Relaxed structures from a DFT study of these cases:
- an N dangling bond (backed by two Si) with S in place of the N near the interface of Si2N2O on Si(001)
- an N dangling bond (backed by two Si) near the interface of Si2N2O on Si(001)

They can include metastable forms and reference structures, such as a clean host or a free molecule. Learned potentials proposed many of the starting structures, and made any amorphous part.

A periodic cell (H7N49O25SSi161, charge +2), relaxed in r2SCAN:
243
Lattice="11.5491 0 0 0 11.5491 0 -0.0578 0.2343 28.0609" pbc="T T T"
O 7.364 7.506 0.121
N 11.321 0.231 0.17
N 3.489 3.337 0.37
Si 9.486 3.913 0.712
Si 6.54 11.487 0.665
Si 1.374 0.337 0.888
Si 5.088 3.698 0.926
Si 5.891 7.641 0.86
Si 1.36 7.773 0.909
Si 9.699 0.099 0.976
Si 10.472 7.814 0.997
Si 2.063 4.031 1.137
Si 5.807 1.809 2.123
Si 9.621 5.871 2.084
Si 5.955 9.65 2.109
Si 1.895 9.81 2.051
Si 5.592 5.715 2.189
Si 9.523 2.068 2.254
Si 9.757 9.677 2.26
Si 1.673 2.093 2.42
Si 1.921 5.985 2.371
Si 7.646 5.812 3.444
Si 3.896 9.763 3.379
Si 3.804 1.909 3.49
Si 7.625 1.986 3.592
Si 11.471 5.779 3.598
Si 7.784 9.623 3.567
Si 0.093 9.753 3.621
Si 11.359 2.038 3.743
Si 3.83 5.927 3.686
Si 3.833 0.043 4.898
Si 3.833 3.881 4.876
Si 7.67 3.939 4.902
Si 7.688 7.702 4.911
Si 11.535 7.765 4.922
Si 3.867 7.895 4.917
Si 7.701 11.579 4.919
Si 11.517 0.077 5.024
Si 11.48 3.951 5.053
Si 1.931 0.071 6.302
Si 5.762 0.062 6.261
Si 1.931 3.89 6.274
Si 5.747 3.932 6.251
Si 9.543 3.93 6.335
Si 1.927 7.783 6.27
Si 5.774 7.801 6.291
Si 9.605 7.75 6.294
Si 9.581 11.595 6.338
Si 5.766 2.007 7.615
Si 1.942 5.828 7.614
Si 5.743 5.843 7.633
Si 1.929 1.993 7.658
Si 9.587 1.993 7.669
Si 9.593 5.841 7.685
Si 1.908 9.693 7.656
Si 5.773 9.718 7.66
Si 9.584 9.673 7.683
Si -0.013 1.999 8.993
Si 3.858 2.02 8.995
Si 7.664 2.005 9.015
Si 0.013 5.795 8.977
Si 3.833 5.813 9.007
Si 7.656 5.826 9.022
Si -0.014 9.687 9.013
Si 3.843 9.709 9.011
Si 7.667 9.716 9.049
Si 0.011 7.72 10.311
Si 3.841 7.752 10.323
Si -0.008 0.088 10.351
Si 3.855 0.113 10.354
Si 7.672 0.111 10.4
Si 0.001 3.896 10.389
Si 3.829 3.903 10.41
Si 7.67 3.902 10.41
Si 7.658 7.761 10.351
Si 9.625 7.719 11.633
Si 9.626 0.1 11.718
Si 1.929 0.156 11.695
Si 5.736 7.714 11.705
Si 1.927 7.754 11.675
Si 5.743 0.119 11.768
Si 1.904 3.897 11.798
Si 5.745 3.878 11.79
Si 9.623 3.89 11.759
Si 1.921 9.738 12.925
Si 9.635 9.652 12.934
Si 5.717 9.668 12.982
Si 5.766 5.809 13.114
Si 1.932 5.869 13.093
Si 9.583 5.853 13.056
Si 1.914 1.983 13.22
Si 5.735 2.001 13.243
Si 9.666 1.977 13.164
Si 7.69 9.522 14.213
Si 3.779 9.691 14.324
Si 0.02 9.829 14.26
Si 11.511 5.994 14.382
Si 7.748 1.932 14.527
Si 3.854 5.793 14.496
Si 7.695 5.765 14.481
Si 0.004 2.024 14.65
Si 3.795 1.973 14.689
Si 7.657 11.36 15.584
Si 3.776 7.796 15.694
Si -0.019 8.009 15.65
Si 0.062 4.157 15.792
Si 7.602 7.734 15.753
Si 7.835 3.878 15.912
Si 3.807 11.434 15.894
Si 11.453 11.502 15.91
Si 3.816 3.984 16.056
Si 9.57 8.224 16.922
Si 5.846 10.669 16.897
Si 1.861 7.867 17.078
Si 5.625 8.153 17.071
Si 5.884 3.637 17.221
Si 9.385 11.138 17.152
Si 9.825 4.361 17.268
Si 1.825 4.64 17.327
Si 1.828 11.104 17.256
O 9.287 1.021 17.981
N 1.704 6.301 18.017
N 1.914 9.444 17.968
N 9.127 9.605 18.039
N 6.088 2.166 18.242
H 10.147 3.333 18.279
Si 9.993 6.511 18.374
O 5.231 7.248 18.426
O 1.488 3.506 18.477
N 1.924 0.659 18.59
N 6.218 4.653 18.615
Si 6.159 0.481 18.724
S 8.045 6.854 19.062
Si 1.715 2.206 19.415
Si 5.442 5.955 19.433
Si 8.848 1.471 19.472
Si 6.618 3.246 19.5
Si 8.296 8.931 19.488
N 11.084 7.065 19.624
N 4.854 11.217 19.598
Si 3.313 0.348 19.706
Si 1.169 6.56 19.697
Si 1.674 9.458 19.684
N 7.509 0.474 19.86
N 8.229 3.027 19.944
O 6.807 9.428 19.935
N 3.357 2.051 19.952
N 4.046 5.103 19.974
O 0.094 9.662 20.014
N 2.138 7.918 20.337
O 10.125 1.179 20.423
N 2.521 10.638 20.603
Si 4.098 3.404 20.66
Si 10.864 8.412 20.708
O 5.69 3.098 20.838
N 1.336 5.318 20.802
Si 5.498 10.034 20.769
N 0.802 2.492 20.929
O 6.11 6.438 20.879
N 9.245 8.81 20.916
Si 2.998 5.459 21.269
N 4.725 8.627 21.463
Si 7.498 0.348 21.583
Si 10.837 2.075 21.58
Si 8.428 3.286 21.665
O 10.042 3.507 21.764
Si 1.333 3.898 21.792
Si 3.084 8.137 21.821
N 3.051 3.862 21.893
N 6.028 11.161 21.987
H 7.681 4.453 22.112
Si 5.884 7.458 22.129
O -0.025 8.188 22.176
Si 2.417 10.786 22.28
N 8.715 10.982 22.327
N 8.044 1.782 22.469
N 3.064 6.584 22.526
Si 8.686 9.297 22.472
N 7.175 8.475 22.731
O 3.612 11.733 22.719
O 1.068 11.433 22.835
N 2.572 9.265 22.989
Si 5.131 0.334 23.224
N 10.748 1.434 23.206
Si 9.137 0.725 23.396
N 5.172 2.043 23.397
H 6.047 2.549 23.41
N 0.796 4.258 23.441
N 5.372 6.421 23.513
H 6.808 8.81 23.624
Si 11.096 8.075 23.741
Si 0.809 1.093 23.884
O 7.934 6.075 23.89
N 10.524 6.502 23.936
N 9.735 9.132 23.905
N 2.199 2.126 23.966
Si 3.771 5.984 24.013
Si 3.873 2.617 24.303
Si 11.306 5.104 24.422
N 3.488 4.322 24.453
Si 6.517 5.976 24.643
Si 2.182 9.371 24.646
Si 1.884 3.679 24.67
Si 9.205 5.953 24.834
N 0.869 8.225 24.849
N 5.396 11.354 24.82
N 8.52 11.572 24.896
N 9.862 4.357 25.02
H 1.772 10.709 24.951
H 5.198 10.408 25.12
O 6.534 4.466 25.236
Si 9.205 10.038 25.271
O 0.557 0.726 25.45
N 3.193 6.789 25.428
O 3.444 9.307 25.743
O 6.434 7.102 25.825
N 0.653 5.543 25.881
Si 1.497 6.993 25.881
N 4.122 2.081 25.976
Si 5.405 0.971 26.07
O 8.078 9.197 26.106
N 6.854 1.949 26.152
N 9.783 1.742 26.334
N 1.623 3.246 26.341
O 8.929 6.695 26.259
O 10.405 10.495 26.287
Si 8.25 0.98 26.356
Si 9.752 3.437 26.445
Si 10.969 0.482 26.536
Si 6.865 3.618 26.6
Si 7.709 7.714 26.618
Si 3.54 7.956 26.656
Si 2.933 2.439 27.141
Si 0.784 4.428 27.253
N 8.36 3.885 27.37
N 1.975 7.686 27.4
O 5.435 11.659 27.468
O 5.776 4.222 27.593
H 10.014 8.199 27.648
N 10.78 3.98 27.702
O 4.702 8.035 27.747
O 2.404 1.021 27.799
N 8.138 0.285 28.009

A periodic cell (H7N49O25SSi161, charge +3, net moment 1 μB), relaxed in r2SCAN:
243
Lattice="11.5491 0 0 0 11.5491 0 -0.0578 0.2343 28.0609" pbc="T T T"
O 7.352 7.454 0.107
N 11.328 0.222 0.179
N 3.496 3.333 0.37
Si 9.496 3.91 0.71
Si 6.545 11.478 0.672
Si 5.885 7.628 0.848
Si 1.383 0.331 0.893
Si 5.092 3.692 0.929
Si 1.358 7.768 0.892
Si 9.708 0.094 0.989
Si 10.467 7.806 0.994
Si 2.07 4.027 1.136
Si 5.806 1.801 2.131
Si 9.617 5.866 2.088
Si 5.956 9.636 2.109
Si 1.896 9.8 2.051
Si 5.584 5.71 2.194
Si 9.526 2.068 2.261
Si 9.757 9.667 2.266
Si 1.677 2.091 2.425
Si 1.916 5.984 2.366
Si 7.638 5.807 3.447
Si 3.895 9.755 3.378
Si 3.803 1.904 3.497
Si 7.624 1.98 3.597
Si 11.468 5.776 3.598
Si 7.78 9.619 3.57
Si 0.093 9.748 3.622
Si 11.36 2.035 3.746
Si 3.821 5.921 3.688
Si 3.823 3.877 4.883
Si 7.657 3.935 4.909
Si 7.68 7.697 4.915
Si 11.528 7.761 4.925
Si 3.859 7.891 4.919
Si 3.827 11.584 4.902
Si 7.692 11.573 4.927
Si 11.511 0.071 5.027
Si 11.473 3.949 5.057
Si 1.923 0.068 6.306
Si 5.751 0.059 6.269
Si 1.921 3.885 6.28
Si 5.734 3.923 6.261
Si 9.534 3.925 6.337
Si 9.597 7.749 6.295
Si 1.918 7.782 6.271
Si 5.764 7.8 6.294
Si 9.573 11.592 6.342
Si 5.743 2 7.631
Si 1.928 5.828 7.612
Si 5.727 5.84 7.635
Si 1.914 1.989 7.665
Si 9.573 1.989 7.674
Si 9.58 5.839 7.684
Si 1.895 9.69 7.66
Si 5.756 9.715 7.668
Si 9.573 9.669 7.687
Si 3.831 2.012 9.018
Si 7.648 2.004 9.02
Si 11.52 1.996 9
Si 0.001 5.795 8.974
Si 3.815 5.816 9.007
Si 7.642 5.827 9.019
Si 3.823 9.708 9.021
Si 11.522 9.682 9.018
Si 7.653 9.715 9.053
Si -0.003 7.714 10.316
Si 3.817 7.749 10.33
Si 3.817 0.101 10.381
Si 7.652 0.109 10.405
Si -0.016 3.9 10.387
Si 3.8 3.913 10.414
Si 7.652 3.905 10.408
Si 7.641 7.758 10.351
Si 11.523 11.632 10.356
Si 9.607 7.715 11.634
Si 1.884 0.127 11.737
Si 9.609 0.097 11.722
Si 1.906 7.741 11.692
Si 5.716 7.718 11.704
Si 5.721 0.122 11.772
Si 1.877 3.906 11.809
Si 5.721 3.897 11.782
Si 9.607 3.9 11.752
Si 9.619 9.644 12.936
Si 1.858 9.699 12.978
Si 5.688 9.668 12.982
Si 9.659 1.988 13.149
Si 5.739 5.821 13.121
Si 1.897 5.869 13.127
Si 9.566 5.855 13.063
Si 1.893 1.992 13.224
Si 5.705 2.022 13.224
Si 7.672 9.546 14.201
Si 3.752 9.684 14.326
Si 11.499 9.752 14.339
Si 11.467 6.007 14.423
Si 7.725 1.978 14.479
Si 3.835 5.788 14.513
Si 7.674 5.782 14.482
Si -0.016 2.048 14.649
Si 3.779 1.985 14.682
Si 7.633 11.418 15.526
Si 3.71 7.796 15.703
Si 7.55 7.76 15.743
Si 0.055 4.173 15.827
Si 11.369 7.958 15.811
Si 7.841 3.893 15.902
Si 3.781 11.447 15.878
Si 11.474 11.52 15.883
Si 3.816 3.972 16.078
Si 5.831 10.64 16.807
Si 5.597 8.142 17.022
Si 9.394 11.255 17.032
Si 1.805 7.883 17.094
Si 9.357 8.234 17.147
Si 5.912 3.602 17.217
Si 9.793 4.428 17.282
Si 1.833 4.664 17.345
Si 1.826 11.123 17.26
O 9.328 1.1 17.938
N 1.747 6.319 18.034
N 1.907 9.471 17.975
N 9.061 9.798 18.036
N 6.139 2.097 18.258
H 10.036 3.431 18.346
O 5.413 7.213 18.386
O 1.479 3.533 18.492
Si 6.161 0.407 18.627
N 1.938 0.684 18.592
N 6.253 4.6 18.622
Si 9.877 6.528 18.626
Si 1.718 2.232 19.418
Si 5.51 5.944 19.419
Si 8.952 1.388 19.471
Si 6.611 3.189 19.514
N 11.18 7.298 19.5
Si 8.282 9.849 19.596
N 4.889 11.26 19.591
Si 3.34 0.397 19.693
Si 1.188 6.639 19.688
Si 1.7 9.517 19.692
N 7.771 11.659 19.82
N 3.367 2.092 19.939
O 6.745 9.372 19.905
N 8.159 2.793 20.026
N 4.09 5.143 19.982
S 8.685 5.753 20.063
O 0.14 9.831 20.065
N 2.158 7.977 20.348
O 10.213 1.121 20.434
Si 10.846 8.564 20.633
N 2.595 10.674 20.601
Si 4.098 3.441 20.66
O 5.679 3.091 20.846
N 1.325 5.376 20.785
O 6.197 6.498 20.812
N 9.197 8.974 20.781
Si 5.471 10.037 20.757
N 0.809 2.524 20.931
Si 2.999 5.502 21.248
N 4.737 8.634 21.474
Si 10.874 2.052 21.605
Si 7.56 0.292 21.651
Si 8.414 3.204 21.716
O 10.019 3.445 21.774
Si 1.326 3.946 21.775
Si 3.094 8.161 21.831
N 3.04 3.906 21.872
N 6.052 11.18 21.957
Si 5.914 7.458 22.097
O 11.411 8.227 22.122
H 7.611 4.321 22.18
Si 2.453 10.818 22.276
N 8.771 10.944 22.383
N 8.061 1.712 22.523
N 3.063 6.608 22.523
Si 8.716 9.258 22.468
O 3.653 0.201 22.728
N 7.222 8.43 22.718
O 1.104 11.474 22.816
N 2.57 9.294 22.979
Si 5.169 0.357 23.226
N 10.774 1.421 23.235
N 5.198 2.064 23.401
N 0.806 4.258 23.43
Si 9.183 0.693 23.456
H 6.069 2.571 23.466
N 5.39 6.401 23.467
Si 11.092 8.053 23.713
H 6.965 8.603 23.691
Si 0.845 1.099 23.906
O 7.942 6.033 23.861
N 10.53 6.478 23.912
N 9.727 9.089 23.923
N 2.226 2.135 23.969
Si 3.785 5.992 23.996
Si 3.893 2.624 24.314
N 3.505 4.331 24.441
Si 11.315 5.092 24.418
Si 6.525 5.954 24.614
Si 2.169 9.372 24.634
Si 1.902 3.69 24.663
Si 9.21 5.929 24.812
N 0.879 8.196 24.802
N 5.442 11.36 24.81
N 8.538 11.545 24.929
N 9.875 4.338 25.013
H 1.712 10.689 24.952
H 5.269 10.404 25.093
O 6.534 4.456 25.236
Si 9.222 10.008 25.295
N 3.211 6.798 25.412
O 0.584 0.734 25.469
O 3.431 9.321 25.728
O 6.446 7.107 25.773
N 0.668 5.533 25.868
Si 1.509 6.985 25.859
N 4.14 2.077 25.98
Si 5.424 0.967 26.074
O 8.094 9.179 26.135
N 6.872 1.943 26.156
O 8.928 6.671 26.235
N 9.797 1.729 26.336
N 1.642 3.248 26.334
O 10.443 10.475 26.282
Si 8.263 0.971 26.378
Si 9.765 3.427 26.444
Si 10.987 0.47 26.543
Si 6.877 3.612 26.604
Si 7.711 7.686 26.61
Si 3.541 7.969 26.64
Si 2.943 2.434 27.142
Si 0.796 4.424 27.249
N 8.373 3.879 27.366
N 1.973 7.69 27.379
O 5.45 11.648 27.466
O 5.789 4.215 27.6
H 9.999 8.18 27.647
N 10.792 3.976 27.699
O 4.707 8.043 27.726
O 2.41 1.019 27.802
N 8.147 0.279 28.025

A periodic cell (H7N49O25SSi161, charge +4), relaxed in r2SCAN:
243
Lattice="11.5491 0 0 0 11.5491 0 -0.0578 0.2343 28.0609" pbc="T T T"
O 7.36 7.413 0.11
N 11.325 0.257 0.208
N 3.495 3.353 0.385
Si 9.493 3.942 0.714
Si 6.546 11.494 0.692
Si 1.384 0.349 0.913
Si 5.095 3.711 0.934
Si 5.909 7.62 0.872
Si 1.367 7.778 0.908
Si 9.708 0.118 1.016
Si 10.473 7.821 0.996
Si 2.07 4.045 1.152
Si 5.803 1.818 2.14
Si 9.614 5.887 2.098
Si 5.965 9.641 2.116
Si 1.897 9.812 2.062
Si 5.588 5.713 2.217
Si 9.523 2.099 2.27
Si 9.757 9.678 2.272
Si 1.676 2.111 2.442
Si 1.912 5.998 2.385
Si 3.898 9.761 3.378
Si 3.803 1.914 3.502
Si 7.641 5.813 3.46
Si 7.622 1.994 3.602
Si 11.46 5.783 3.604
Si 7.783 9.629 3.578
Si 0.091 9.756 3.627
Si 3.819 5.925 3.699
Si 11.354 2.047 3.752
Si 3.823 0.041 4.9
Si 3.815 3.883 4.891
Si 7.652 3.942 4.92
Si 7.675 7.705 4.919
Si 11.518 7.768 4.926
Si 3.852 7.9 4.919
Si 7.689 11.585 4.928
Si 11.5 0.081 5.027
Si 11.463 3.96 5.066
Si 1.914 0.072 6.296
Si 5.745 0.067 6.263
Si 1.912 3.885 6.282
Si 5.726 3.925 6.265
Si 9.526 3.924 6.346
Si 1.908 7.781 6.262
Si 5.757 7.802 6.289
Si 9.589 7.752 6.298
Si 9.566 11.597 6.344
Si 5.728 2.001 7.63
Si 1.912 5.831 7.605
Si 5.714 5.846 7.63
Si 1.874 9.692 7.639
Si 1.898 1.987 7.66
Si 9.559 1.989 7.68
Si 9.567 5.842 7.686
Si 5.746 9.72 7.651
Si 9.559 9.673 7.684
Si 3.812 2.005 9.012
Si 7.63 1.999 9.019
Si 11.509 1.99 9
Si -0.011 5.794 8.971
Si 3.799 5.817 8.995
Si 7.626 5.827 9.015
Si 3.804 9.704 8.981
Si 7.636 9.715 9.041
Si 11.511 9.68 9.007
Si -0.019 7.715 10.307
Si 3.794 7.762 10.297
Si 7.617 7.762 10.341
Si 7.627 0.103 10.399
Si 3.776 3.914 10.396
Si 7.628 3.904 10.4
Si 11.518 3.897 10.382
Si 3.787 11.626 10.35
Si 11.507 11.622 10.351
Si 9.586 7.718 11.615
Si 1.874 0.104 11.726
Si 9.586 3.892 11.736
Si 5.68 7.727 11.677
Si 1.899 7.752 11.671
Si 5.676 11.637 11.741
Si 9.59 11.633 11.706
Si 1.863 3.906 11.801
Si 5.691 3.889 11.764
Si 9.593 9.636 12.934
Si 9.54 5.855 13.033
Si 1.835 9.687 12.993
Si 5.654 9.653 12.989
Si 9.638 1.974 13.126
Si 5.677 5.833 13.08
Si 1.896 5.887 13.1
Si 1.897 1.973 13.194
Si 5.634 1.986 13.17
Si 7.648 9.527 14.199
Si 3.727 9.679 14.347
Si 11.463 9.761 14.348
Si 7.649 1.894 14.375
Si 7.614 5.786 14.405
Si 11.458 6.042 14.362
Si 3.809 5.792 14.522
Si -0.004 2.032 14.591
Si 3.756 1.99 14.697
Si 7.611 11.392 15.536
Si 7.634 3.827 15.7
Si 0.108 4.189 15.698
Si 7.484 7.723 15.729
Si 3.675 7.789 15.729
Si 11.353 7.947 15.822
Si 3.76 11.449 15.894
Si 11.463 11.528 15.896
Si 3.773 3.997 16.12
Si 9.68 3.919 16.816
Si 5.811 10.635 16.824
Si 5.566 8.141 17.044
Si 9.378 11.207 17.041
Si 1.777 7.894 17.13
Si 9.277 8.255 17.12
Si 5.885 3.613 17.24
H 9.982 2.567 17.267
Si 1.813 11.135 17.282
Si 1.759 4.683 17.376
N 1.886 9.477 18.004
O 9.319 0.947 18.052
N 1.638 6.349 18.096
N 9.019 9.763 18.059
N 6.138 2.103 18.264
O 5.438 7.201 18.405
O 1.435 3.521 18.495
Si 6.142 0.409 18.641
N 1.931 0.687 18.625
N 6.36 4.615 18.636
Si 9.99 6.754 18.683
S 9.902 4.745 18.815
Si 1.717 2.241 19.439
Si 5.593 5.944 19.445
Si 6.652 3.175 19.514
Si 8.957 1.319 19.556
Si 8.256 9.849 19.637
N 4.883 11.264 19.617
Si 3.338 0.41 19.721
Si 1.698 9.544 19.72
Si 1.169 6.652 19.781
N 11.111 7.31 19.782
N 3.377 2.113 19.94
O 6.726 9.355 19.915
N 7.75 11.636 19.892
N 8.196 2.765 20.026
N 4.176 5.159 20.041
O 0.13 9.892 20.059
N 2.125 8.005 20.397
O 10.232 1.102 20.504
N 2.6 10.683 20.637
Si 4.139 3.435 20.687
O 5.718 3.065 20.846
N 1.371 5.361 20.811
O 6.408 6.504 20.777
Si 10.85 8.701 20.763
N 9.178 9.005 20.843
Si 5.459 10.024 20.774
N 0.827 2.529 20.966
Si 3.044 5.5 21.278
N 4.751 8.576 21.445
Si 10.89 2.069 21.648
Si 7.53 0.292 21.711
Si 8.421 3.206 21.714
O 10.022 3.464 21.783
Si 1.367 3.937 21.813
N 3.082 3.904 21.897
Si 3.106 8.166 21.866
N 6.025 11.161 21.997
H 7.662 4.4 22.053
Si 5.964 7.43 22.069
O 11.454 8.425 22.234
Si 2.454 10.832 22.314
N 8.755 10.968 22.447
N 3.055 6.613 22.55
Si 8.69 9.285 22.544
N 8.045 1.738 22.55
O 3.634 0.257 22.732
N 7.204 8.45 22.747
O 1.093 11.469 22.855
N 2.638 9.315 23.024
Si 5.146 0.372 23.254
N 10.772 1.448 23.275
N 5.194 2.081 23.419
N 0.82 4.278 23.444
N 5.409 6.37 23.427
Si 9.176 0.728 23.503
H 6.073 2.568 23.536
H 6.883 8.643 23.698
O 7.966 6.037 23.838
Si 11.1 8.129 23.801
Si 0.844 1.107 23.941
N 10.563 6.532 23.909
N 2.216 2.154 23.993
Si 3.801 5.999 24.01
N 9.692 9.11 24.003
Si 3.887 2.639 24.337
Si 11.34 5.135 24.422
N 3.505 4.346 24.469
Si 6.546 5.96 24.591
Si 1.899 3.713 24.697
Si 2.22 9.41 24.681
Si 9.231 5.972 24.799
N 5.426 11.38 24.834
N 0.9 8.262 24.865
N 9.897 4.385 25.012
H 1.811 10.75 24.968
N 8.521 11.585 24.972
H 5.287 10.422 25.124
O 6.548 4.472 25.232
N 3.238 6.833 25.413
Si 9.185 10.047 25.36
O 0.58 0.729 25.498
O 6.453 7.127 25.737
O 3.464 9.345 25.787
N 0.702 5.557 25.866
Si 1.539 7.013 25.879
N 4.134 2.094 26.001
Si 5.42 0.988 26.101
N 6.862 1.974 26.183
O 8.937 6.723 26.21
O 8.049 9.222 26.19
O 10.412 10.511 26.336
Si 8.261 1.018 26.415
N 9.799 1.772 26.353
N 1.632 3.26 26.359
Si 9.771 3.473 26.445
Si 10.978 0.502 26.575
Si 6.874 3.646 26.614
Si 7.699 7.703 26.609
Si 3.57 7.975 26.669
Si 2.939 2.45 27.164
Si 0.802 4.453 27.265
N 8.374 3.922 27.364
N 2.006 7.683 27.407
O 5.453 11.663 27.486
O 5.784 4.253 27.602
H 10.007 8.185 27.648
N 10.79 4.028 27.703
O 4.74 8.032 27.745
O 2.412 1.034 27.824
N 8.148 0.316 28.053

A periodic cell (H7N49O25SSi161, charge +2), relaxed in r2SCAN:
243
Lattice="11.5491 0 0 0 11.5491 0 -0.0578 0.2343 28.0609" pbc="T T T"
O 7.355 7.463 0.11
N 11.332 0.221 0.176
N 3.502 3.332 0.367
Si 9.501 3.911 0.712
Si 6.546 11.48 0.672
Si 5.883 7.63 0.847
Si 1.388 0.331 0.891
Si 5.099 3.693 0.929
Si 1.362 7.767 0.892
Si 9.712 0.095 0.989
Si 10.473 7.806 0.995
Si 2.075 4.024 1.135
Si 1.901 9.801 2.045
Si 5.813 1.802 2.122
Si 9.622 5.866 2.085
Si 5.959 9.637 2.102
Si 5.584 5.711 2.188
Si 9.532 2.066 2.257
Si 9.76 9.669 2.263
Si 1.679 2.088 2.419
Si 1.921 5.982 2.361
Si 7.641 5.807 3.443
Si 3.899 9.752 3.377
Si 3.809 1.904 3.492
Si 7.629 1.98 3.594
Si 11.474 5.773 3.596
Si 7.784 9.615 3.568
Si 0.098 9.744 3.619
Si 11.365 2.034 3.745
Si 3.825 5.921 3.687
Si 3.829 3.874 4.876
Si 7.663 3.932 4.904
Si 7.682 7.695 4.911
Si 11.533 7.759 4.92
Si 3.864 7.889 4.915
Si 3.83 11.584 4.896
Si 7.696 11.573 4.92
Si 11.514 0.07 5.023
Si 11.478 3.946 5.055
Si 1.928 0.064 6.303
Si 5.755 0.054 6.265
Si 1.929 3.884 6.278
Si 5.738 3.922 6.258
Si 9.538 3.925 6.335
Si 9.601 7.744 6.293
Si 1.923 7.779 6.268
Si 5.769 7.794 6.293
Si 9.576 11.588 6.339
Si 5.747 1.997 7.628
Si 1.933 5.825 7.61
Si 5.729 5.837 7.635
Si 1.918 1.986 7.662
Si 9.575 1.987 7.672
Si 9.583 5.835 7.685
Si 1.896 9.685 7.657
Si 5.76 9.709 7.664
Si 9.574 9.665 7.684
Si 3.836 2.006 9.017
Si 7.651 1.998 9.021
Si 11.524 1.991 8.998
Si 0.006 5.792 8.973
Si 3.819 5.813 9.009
Si 7.645 5.824 9.02
Si 3.827 9.7 9.016
Si 11.525 9.677 9.017
Si 7.656 9.709 9.052
Si -0.003 7.709 10.317
Si 3.816 7.746 10.334
Si 3.818 0.091 10.377
Si 7.654 0.102 10.407
Si -0.014 3.896 10.387
Si 3.802 3.909 10.414
Si 7.653 3.902 10.41
Si 7.641 7.753 10.354
Si 11.523 11.626 10.355
Si 9.609 7.709 11.636
Si 1.889 0.118 11.735
Si 1.906 7.737 11.695
Si 5.718 7.716 11.707
Si 9.613 11.64 11.723
Si 5.722 0.115 11.772
Si 1.879 3.899 11.81
Si 5.722 3.893 11.784
Si 9.609 3.894 11.754
Si 9.616 9.637 12.939
Si 1.848 9.693 12.985
Si 5.686 9.663 12.99
Si 9.659 1.98 13.149
Si 5.739 5.82 13.123
Si 9.563 5.849 13.068
Si 1.892 5.863 13.129
Si 1.895 1.981 13.22
Si 5.705 2.015 13.223
Si 7.676 9.538 14.21
Si 3.747 9.682 14.326
Si 11.467 5.993 14.431
Si 11.492 9.732 14.351
Si 7.724 1.978 14.479
Si 3.833 5.787 14.514
Si 7.671 5.78 14.489
Si -0.01 2.04 14.646
Si 3.781 1.984 14.683
Si 7.63 11.416 15.526
Si 3.702 7.796 15.703
Si 0.043 4.153 15.825
Si 7.553 7.757 15.755
Si 11.338 7.937 15.829
Si 7.854 3.888 15.901
Si 3.777 11.445 15.878
Si 11.468 11.51 15.88
Si 3.817 3.973 16.079
Si 5.829 10.648 16.812
Si 5.592 8.147 17.019
Si 9.391 11.246 17.035
Si 1.792 7.876 17.089
Si 5.925 3.614 17.217
Si 9.342 8.197 17.205
Si 9.798 4.458 17.29
Si 1.821 4.659 17.341
Si 1.82 11.119 17.256
O 9.332 1.093 17.939
N 1.738 6.313 18.027
N 1.901 9.466 17.968
N 9.049 9.798 18.036
N 6.146 2.115 18.263
H 10.02 3.424 18.326
O 5.4 7.22 18.381
O 1.476 3.527 18.49
Si 6.164 0.423 18.63
N 1.933 0.681 18.588
N 6.28 4.623 18.616
Si 9.8 6.475 18.72
Si 1.715 2.228 19.416
Si 5.501 5.947 19.41
Si 8.955 1.39 19.47
Si 6.631 3.213 19.515
N 11.166 7.3 19.485
Si 8.278 9.859 19.597
N 4.89 11.266 19.588
Si 3.338 0.394 19.686
Si 1.167 6.637 19.68
Si 1.697 9.511 19.686
N 7.768 11.666 19.818
N 3.367 2.087 19.934
N 4.073 5.131 19.946
O 6.742 9.377 19.907
N 8.166 2.788 20.029
O 0.142 9.826 20.062
S 8.72 5.823 20.279
N 2.156 7.971 20.337
O 10.215 1.116 20.434
Si 4.098 3.443 20.642
Si 10.836 8.56 20.624
N 2.594 10.67 20.595
O 5.681 3.11 20.837
N 1.319 5.375 20.777
O 6.128 6.5 20.82
N 9.205 9.019 20.782
Si 5.472 10.048 20.757
N 0.813 2.518 20.932
Si 2.997 5.501 21.225
N 4.731 8.656 21.482
Si 7.562 0.311 21.65
Si 10.877 2.047 21.606
Si 8.428 3.231 21.706
O 10.036 3.444 21.781
Si 1.325 3.947 21.768
Si 3.091 8.162 21.819
N 3.041 3.909 21.859
N 6.053 11.196 21.951
Si 5.905 7.47 22.097
O 11.407 8.224 22.116
H 7.61 4.313 22.218
Si 2.45 10.814 22.269
N 8.758 10.956 22.396
N 8.069 1.73 22.518
N 3.072 6.605 22.505
Si 8.713 9.27 22.462
O 3.653 0.189 22.733
N 7.218 8.441 22.711
O 1.106 11.478 22.812
N 2.555 9.288 22.971
Si 5.169 0.36 23.222
N 10.776 1.42 23.238
N 5.194 2.067 23.394
H 6.065 2.578 23.432
N 0.809 4.262 23.427
Si 9.178 0.706 23.458
N 5.389 6.417 23.476
Si 11.087 8.054 23.705
H 6.962 8.614 23.685
Si 0.846 1.1 23.904
O 7.941 6.048 23.87
N 10.53 6.48 23.916
N 9.725 9.095 23.918
N 2.228 2.137 23.966
Si 3.785 5.995 23.985
Si 3.894 2.628 24.31
N 3.507 4.334 24.434
Si 11.314 5.092 24.415
Si 6.523 5.964 24.62
Si 2.164 9.369 24.627
Si 1.903 3.694 24.66
Si 9.211 5.934 24.815
N 0.873 8.196 24.799
N 5.447 11.366 24.807
H 1.71 10.687 24.945
N 8.538 11.552 24.933
N 9.874 4.34 25.012
H 5.28 10.409 25.09
O 6.535 4.463 25.236
Si 9.223 10.014 25.29
N 3.206 6.799 25.403
O 0.59 0.736 25.469
O 3.429 9.321 25.72
O 6.447 7.112 25.784
N 0.669 5.532 25.865
Si 1.506 6.986 25.854
N 4.144 2.08 25.976
Si 5.43 0.972 26.071
O 8.099 9.182 26.133
N 6.875 1.95 26.156
O 8.931 6.673 26.241
N 9.802 1.732 26.336
N 1.647 3.251 26.331
O 10.448 10.477 26.274
Si 8.267 0.975 26.382
Si 9.768 3.429 26.444
Si 10.991 0.472 26.542
Si 6.88 3.619 26.603
Si 7.716 7.691 26.614
Si 3.539 7.969 26.633
Si 2.948 2.436 27.14
Si 0.801 4.424 27.248
N 8.377 3.882 27.366
N 1.973 7.69 27.374
O 5.455 11.65 27.461
O 5.794 4.223 27.599
H 10.007 8.184 27.647
N 10.796 3.979 27.698
O 4.705 8.044 27.721
O 2.413 1.019 27.796
N 8.15 0.282 28.023
